Calculated properties

Q: What does HSE06+D3(BJ) give for a V_S–Cl pair near the amorphous HfO$_{2}$/1L WS$_{2}$ heterointerface (1.5 Å from interface 1 in monolayer WS$_{2}$) (remark: one site in one model; a metastable level; includes a wider rearrangement of the stack; its depth differs with its charge; this method missed its lab check)?
A: The E$_{t}$ − E$_{V}$ (0/-1, ML WS$_{2}$) is 1.36 eV.